Calculated properties

Mn<sub>3</sub>RhAl<sub>4</sub> [P2/m] by r²SCAN -> per-atom electron population of the occupied Mn(3d) states 5.8, band center ε_3d − E<sub>F</sub> of occupied Mn states -2.40 eV, per-atom electron population of the occupied Rh(4d) states 8.5, band center ε_4d − E<sub>F</sub> of occupied Rh states -3.17 eV, per-atom electron population of the occupied Al(3p) states 2.4, band center ε_3p − E<sub>F</sub> of occupied Al states -3.89 eV
Sc2RuZnC [P4/mmm] by r²SCAN -> per-atom electron population of the occupied C(2p) states 3.4, band center ε_2p − E<sub>F</sub> of occupied C states -4.09 eV
Rb<sub>6</sub>Te<sub>2</sub>O<sub>9</sub> [C2/c] by r²SCAN -> per-atom electron population of the occupied Rb(4p) states 6.0, occupied Rb 4p band center relative to the valence band maximum -10.01 eV, per-atom electron population of the occupied Te(5s) states 0.7, occupied Te 5s band center relative to the valence band maximum -9.10 eV, per-atom electron population of the occupied Te(5p) states 1.4, occupied Te 5p band center relative to the valence band maximum -5.07 eV
La<sub>2</sub>Pt<sub>4</sub>AlSi<sub>3</sub> [P-4m2] by r²SCAN -> per-atom electron population of the occupied Al(3p) states 2.1, band center ε_3p − E<sub>F</sub> of occupied Al states -3.70 eV, per-atom electron population of the occupied Si(3p) states 2.8, band center ε_3p − E<sub>F</sub> of occupied Si states -3.91 eV
PtCuAg<sub>2</sub> [P4mm] by r²SCAN -> per-atom electron population of the occupied Pt(5d) states 9.2, band center ε_5d − E<sub>F</sub> of occupied Pt states -2.77 eV, per-atom electron population of the occupied Cu(3d) states 9.8, band center ε_3d − E<sub>F</sub> of occupied Cu states -2.39 eV, per-atom electron population of the occupied Ag(4d) states 9.9, band center ε_4d − E<sub>F</sub> of occupied Ag states -4.69 eV
CrNi<sub>2</sub>Cu [P4/mmm] by r²SCAN -> per-atom electron population of the occupied Cr(3d) states 5.1, band center ε_3d − E<sub>F</sub> of occupied Cr states -2.27 eV, per-atom electron population of the occupied Ni(3d) states 8.9, band center ε_3d − E<sub>F</sub> of occupied Ni states -1.89 eV, per-atom electron population of the occupied Cu(3d) states 9.7, band center ε_3d − E<sub>F</sub> of occupied Cu states -2.92 eV
La<sub>6</sub>Zn<sub>5</sub>Al [Cmmm] by r²SCAN -> per-atom electron population of the occupied Al(3p) states 2.1, band center ε_3p − E<sub>F</sub> of occupied Al states -1.38 eV
Fe<sub>2</sub>In<sub>2</sub>O<sub>7</sub> [Fd-3m] by r²SCAN+U -> per-atom electron population of the occupied Fe(3d) states 5.5, band center ε_3d − E<sub>F</sub> of occupied Fe states -6.31 eV, per-atom electron population of the occupied In(5s) states 0.5, band center ε_5s − E<sub>F</sub> of occupied In states -5.91 eV, per-atom electron population of the occupied In(5p) states 0.7, band center ε_5p − E<sub>F</sub> of occupied In states -4.26 eV